crystal	space group	system	functional	ħω_p (Drude) [eV]
YAlGe	Cmcm	-	r2SCAN, from the optical spectrum	4.20
trigonal ScBr2	No. 164	wavelength: 633, thickness: 10	r2SCAN+rVV10, from the optical spectrum	2.99
CaPtP	P63/mmc	-	r2SCAN+rVV10, from the optical spectrum	5.50
trigonal Pd2GeTe6	No. 164	-	r2SCAN, from the optical spectrum	4.53
cubic NaSrHg2	No. 225	-	r2SCAN, from the optical spectrum	5.81
hexagonal MgCu2Si	No. 194	-	r2SCAN, from the optical spectrum	5.96
Ba2TaO4	I4/mmm	-	r2SCAN, from the optical spectrum	3.40
BaMg4P	Cmmm	-	r2SCAN, from the optical spectrum	4.03
tetragonal BaNi2Sb2	No. 139	wavelength: 633, thickness: 10	PBEsol, from the optical spectrum	4.22
Hf2TiN2Cl2	R3m	-	r2SCAN+rVV10, from the optical spectrum	2.38
orthorhombic Y3ZnC	No. 63	-	r2SCAN, from the optical spectrum	1.96
tetragonal ZrRhCu2	No. 139	-	r2SCAN, from the optical spectrum	4.74